Calculated properties

Compound  Space group  Case  Method  Remark  Result
amorphous phase of In-Ga-Zn-O with 2:3:1 cation stoichiometry  -  O atom (neighbours Ga at 1.82 Å (which has 4 O), Ga at 1.91 Å (5 O), In at 2.17 Å (6 O)), quenched sample no. 6, free of defects  LAK ΔSCF on r2SCAN geometries  not checked against measurements; a learned potential made the glass  core-level O 1s binding-energy shift (relative to its element's mean in the defect-free film) -0.45 eV
gas-phase silylation Rh(acac)(cod) + SiH₂Cl₂ → Rh(SiHCl₂)(cod) + Hacac  -  Hacac: acetylacetone (enol), acac: acetylacetonate, cod: 1,5-cyclooctadiene  transition-state theory with Eckart tunneling on ωB97M-V//ωB97X-D3(BJ)  not checked against measurements  log10 of the rate constant in cm³ molecule⁻¹ s⁻¹ (100 °C, high-pressure limit) -24.7; log10 of the rate constant in cm³ molecule⁻¹ s⁻¹ (200 °C, high-pressure limit) -22.6; log10 of the rate constant in cm³ molecule⁻¹ s⁻¹ (300 °C, high-pressure limit) -21.2; log10 of the rate constant in cm³ molecule⁻¹ s⁻¹ (400 °C, high-pressure limit) -20.2
the gas-phase dissociative electron attachment e⁻ + GaMe2(NEtMe) → GaMe2 + NEtMe⁻  -  -  CCSD(T)//ωB97X-D3(BJ)  not checked against measurements  thermochemical threshold energy at 0 K 2.93 eV
thermal ALD of Ru on Ru(0001) from Ru(hfac)2(CO)2, then O2, then H2  -  doses: 10 Pa for 2 s then 100 Pa for 10 s then 100 Pa for 10 s, with 5 s purges, hfac: hexafluoroacetylacetonate  a mean-field microkinetic model on optB88-vdW//rev-vdW-DF2 (worse than guessing on published processes)  this model missed its lab check; the model has no sink for the precursor's carbon, so any that stays limits growth; self-limited growth  net Ru growth per cycle (100 °C) 0.84 atoms/nm²; net Ru growth per cycle (200 °C) 1.1 atoms/nm²; net Ru growth per cycle (300 °C) 1.1 atoms/nm²; net Ru growth per cycle (400 °C) 0.93 atoms/nm²
interstitial O near the interface of Al2O3 on Al0.25Ga0.75N(0001)  -  0.9 Å into the amorphous Al2O3 from interface 1, the Ga face, (0001), of Al0.25Ga0.75N against Al2O3, bonded to 3 Al at charge +1, bonded to 3 Al at charge -2  HISS  one site in one model; shallow levels aren't counted; the defect moves or rebonds away from this site; its depth differs with its charge  stable charge with the Fermi level at the VBM of Al0.25Ga0.75N 1 e; stable charge with the Fermi level at the CBM of Al0.25Ga0.75N -2 e
glassy TiSi₂O₆  -  one N2 molecule, at one cell's bottleneck, in a ring of 2 Ti, 4 Si and 6 O atoms, centred 2.24 Å from the nearest atom of the undisturbed glass, closest contact N to O 2.55 Å  r2SCAN+rVV10  not checked against measurements; a learned potential made the glass; bonds of the glass change  barrier to permeation (highest point of the easiest path through the glass, relative to the free gas) 0.93 eV; barrier to diffusion (highest point of the easiest path through the glass, relative to the lowest site) 1.23 eV; zero-point correction to the barrier to permeation 0.05 eV
AlAs (F-43m) with 6.25% of the Al atoms replaced by Zn (1.4×10²¹ cm⁻³)  -  neutral dopants in a periodic supercell, undoped r2SCAN lattice parameters, without SOC  r²SCAN  not checked against measurements  Fermi level below the valence band edge (undoped host with as many holes in rigid bands) 0.228 eV; density of states at the Fermi level (undoped host with as many holes in rigid bands) 9e+21 per eV per cm³
reaction of adsorbed TiF₄ with adsorbed SiI₃ to adsorbed TiF₃ and adsorbed SiFI₃ on Si/Ti-terminated C54-TiSi₂(131) (axes a < b < c)  -  -  harmonic transition-state theory on optB88-vdW//rev-vdW-DF2  the same calculation in rev-vdW-DF2 missed its lab check on barriers; an adsorbate has partly split; close to its periodic image, so may depend on the cell's size; only an estimate, as no saddle converged  log10 of the backward rate constant in s⁻¹ (300 °C, per site at unit coverages) 1.0
CdSe (cadmium(II) selenide)  F4̄3m  under (111)[112̄] shear, all other stress components relaxed  r²SCAN  -  shortest Cd-Se distance (among the unstrained crystal's neighbours, at the highest stress) 2.65 Å; longest Cd-Se distance (among the unstrained crystal's neighbours, at the highest stress) 2.72 Å
ordered Sc₀.₁₂₅Al₀.₈₇₅N  Cm  Ag_{Al}, ordered-alloy cell, site 2a, N coordination number 4, mean interatomic distance to these N atoms 1.91 Å  r²SCAN  -  distance from the Ag atom to its nearest neighbour, N (charge +1) 2.13 Å; displacement of the Ag atom from the lattice site (charge +1) 0.28 Å; distance from the Ag atom to its nearest neighbour, N (charge 0) 2.14 Å; displacement of the Ag atom from the lattice site (charge 0) 0.13 Å; distance from the Ag atom to its nearest neighbour, N (charge -1) 2.14 Å; displacement of the Ag atom from the lattice site (charge -1) 0.10 Å
Nb4N3  I4/mmm  Zn migration by the vacancy mechanism, on Nb's site, paired with a vacancy of Nb  RPBE on r2SCAN geometries  not checked against measurements; activation energies built on it missed their lab check  migration barrier (within the (001) plane) 3.36 eV; upper bound on the migration barrier (in all three dimensions) 3.98 eV; top of the highest hop in which the guest moves (above the lowest guest-vacancy pair) 1.20 eV
a single W adatom on Au(111) under 3% of biaxial compression  -  -  transition-state theory on RPBE with r2SCAN+rVV10's prefactor  not checked against measurements; the adatom is metastable, as it's lower once it enters or rearranges the surface; the prefactor is assumed, and may be tenfold off; only a scale, as the barrier is under 3 kT  rate per path of exchange with a surface atom (400 °C) 1.3e+11 s⁻¹
bare RuO2(110)  -  ordered monolayer of the carboxylic acid C9H18O2 (R-COOH → RCOO* + H*, R = octyl, H* on a surface anion), 3.4 molecules per nm², 2 per cell  optB88-vdW on rev-vdW-DF2 geometries  not checked against measurements; r2SCAN+rVV10's magnetism here may be an artefact; without spin, though the layer may be magnetic  reaction energy per molecule (from the uncoated surface and the gas, negative if favourable) -3.29 eV
amorphous In-Ga-Zn oxide (In:Ga:Zn = 3:2:1)  -  Ga atom (bonded to 4 O; to 5 O without the defect; 2.31 Å from the defect) at an O vacancy holding one H (charge -1; as H on metal; the missing O was bonded to 2 In and 2 Ga; nearest metals Ga at 1.6 Å, Ga at 1.7 Å, In at 2.5 Å, In at 2.9 Å and In at 3.5 Å)  LAK on r2SCAN geometries  such values missed their lab check; a learned potential made the glass; metals trap two of the electrons, and in HSE06 such forms are almost never as stable as charge +1; includes a lasting rearrangement of the glass  quadrupole coupling C_Q of ⁷¹Ga 22.8 MHz
MgAl2O4 spinel  Fd-3m  Ag on Mg's site  DD-RSH-CAM  -  distance from the Ag atom to its nearest neighbour, O (charge -1) 2.13 Å; displacement of the Ag atom from the lattice site (charge -1) 0.00 Å
reaction Mo(PhEt)2* → Mo(PhEt)* + PhEt* on Mo(110) precovered with 9.1 CO per nm²  -  1.75 nm² cell, PhEt: ethylbenzene  harmonic transition-state theory on RPBE//rev-vdW-DF2  includes a transfer of charge that depends on the cell, and is probably overstated; the path may rise further; only an estimate, as no saddle converged; may be too fast, as any rise to the separated fragments isn't counted  log10 of the forward rate constant in s⁻¹ (200 °C) -28.0; log10 of the forward rate constant in s⁻¹ (300 °C) -21.3; log10 of the forward rate constant in s⁻¹ (400 °C) -16.5